At the r²SCAN+rVV10 level, a sheet of Ge4S6TeSe (remark: doubtful: it includes the strain energy of another functional's geometry) shows an energy of mixing from Ge2S3Se and Ge2S3Te as such sheets of 1.770 meV/atom.